First-principles data

the aqueous oxidation of the Si-Ge bond of SiH(GeH3)(OH)-GeH3 (a cluster model of SiGe) by H2O2 with HCl, 3 further explicit waters, etchant at 1 mol/L, its parts already together, multistep oxidation by ωB97M-V/SMD//B3LYP-D4 (remark: this method missed its lab check; ωB97M-V's barriers for Ge and SiGe are far above those from measured etch rates) → activation free energy at 25 °C (largest rise from the reactants or any earlier minimum) 93.3 kJ/mol, lg(k/s⁻¹) per bond from Eyring theory at 25 °C and c(preassociated etchant) = 1 mol/L -3.6
otherwise clean GaAs(110), reaction C2H5* + H* → C2H6(g) (recombinative desorption) at two top atoms that face each other across a trough (Ga-C2H5 and As-H), 1.35 nm² cell by r2SCAN+rVV10 (remark: this method missed its lab check on barriers) → activation energy Ea 1.04 eV, energy barrier of the reverse surface reaction, from adsorbed products 1.85 eV
outward oxygen transport at the (10-11)-oriented ruthenium surface, most weakly bound atom of a 4.5 atoms/nm² O adlayer (3 per cell), the rest remaining adsorbed, from its most stable site at a depth of 2.15–4.3 Å to its most stable subsurface site within 2.15 Å of the surface by RPBE + harmonic transition-state theory on rescaled rev-vdW-DF2 geometries and vibrations (remark: not checked against measurements) → log10 of the rate coefficient in 1/s at 200 °C -2.0, log10 of the rate coefficient in 1/s at 300 °C 0.6, log10 of the rate coefficient in 1/s at 400 °C 2.5
interstitial H in amorphous In-Sc oxide (In:Sc = 5:1), charge -1, with H bonded to In at 1.99 Å, In at 2.05 Å, In at 2.17 Å, and 2.52 Å from the nearest O by r2SCAN (remark: a learned potential made the glass; this method's wavenumbers just missed their lab check) → highest-frequency H vibrational mode (harmonic) 1184 cm^-1, QB(H) -0.50 e
ordered Hf0.5Zr0.5O2 (Pc, #7), oxygen vacancy neighboring strontium on the hafnium site, polar orthorhombic phase, Hf and Zr in alternate (001) planes, charge -1, spin 1/2, on the O site with 2 Hf and 1 Zr at a mean 2.11 Å, about C1 symmetry, nucleus: Zr with 7 O at 2.04 to 2.27 Å, 3.53 Å from the atom with the most spin by HSE06 (remark: the isotropic part is numerically unsure by about 3 MHz; the isotropic part lacks core polarization) → smallest-magnitude principal value of the ⁹¹Zr hyperfine tensor -13.7 MHz, zirconium-91 principal hyperfine coupling (intermediate in magnitude) -14.8 MHz, zirconium-91 principal hyperfine coupling (largest in magnitude) -16.3 MHz
wurtzite Zn0.67Mg0.33O doped with La (8.33% of cation sites), charge-compensated by cation vacancies (4.17% of cation sites), 0 GPa, one Zn26Mg16La4O48 quasirandom supercell, lowest of the unconstrained ferroelectric switching paths found, 48 formula units by HSE06 on r2SCAN+rVV10 geometries → theoretical Eg (at the transition state) 3.4 eV
AlN, hydrogen interstitial defect neighboring germanium on the aluminum site, charge -1, spin 1/2, about Cs symmetry, nucleus: Al with 4 N at 1.84 to 1.91 Å, 3.3 Å from the atom with the most spin, mean of 2 alike by HSE06 (remark: this charge is never the stable one; rough, as it's sensitive to the k-mesh; the isotropic part lacks core polarization) → smallest-magnitude principal value of the ²⁷Al hyperfine tensor -5.26 MHz, intermediate-magnitude principal value of the ²⁷Al hyperfine tensor -5.96 MHz, ²⁷Al principal hyperfine constant Aii (largest in magnitude) -6.80 MHz
θ-Al2O3 (C2/m, #12), nitrogen on the oxygen site neighboring nitrogen on the oxygen site, charge +2, at a 3-fold site of O, Ci symmetry, local vibrational mode: the only one, mainly a stretch of N-N by RPBE at r2SCAN's lattice (remark: its lab check passed, but had no case like this) → harmonic wavenumber 1464 cm^-1